LaMoGe₃ [No. 194], (21-30) facet | r2SCAN meta-GGA | surface energy 1.17 J/m²
ScRh3 [Pm-3m], (221) surface | r2SCAN meta-GGA | surface energy 2.19 J/m²
Ba2Ag5Sn3 [Ibam], (011) surface | r²SCAN+rVV10 | surface energy 0.81 J/m²
K₃Ge(OH)S₃·H₂O [No. 2], (101) facet | r²SCAN+rVV10 | surface energy 0.34 J/m²